Calculated properties

Q: What does r²SCAN shifted to the HSE06 gap give for Ba2AuO3 (barium gold oxide) in Cmcm, no. 63?
A: The n_a(589 nm) is 2.32, the refractive index n_b at 589 nm is 2.30 and the refractive index at 589 nm for light polarized along c is 2.23.

Q: What does r²SCAN shifted to the HSE06 gap give for Y2CSe in R3m, no. 160?
A: The refractive index at 589 nm (E ⊥ c) is 3.13 and the refractive index at 589 nm for light polarized along c is 3.66.